Calculated properties

- Mg4SeTe3 in #156, +1% biaxial strain in the (0001) plane: DFT (PBE) V/N 32.8 Å3/atom
- BiIr2NbS8 in Pmn21: PBE+D3(BJ) formation energy per atom -0.58 eV per atom
- Ba2PtAuAs2 in P-6m2, +1.5% biaxial strain in the (11-20) plane, other dimensions held: PET-MAD-S 1.6 (machine-learned potential) ΔE vs. the undeformed cell 4.840 meV atom⁻¹, average of the two in-plane principal stresses (tension taken as positive) 1.837 GPa
- Cu2O in Pn-3m, -1.5% uniaxial strain along [111]: DFT (PBEsol) lowest zone-centre optic mode frequency (negative when imaginary) 60.67 cm⁻¹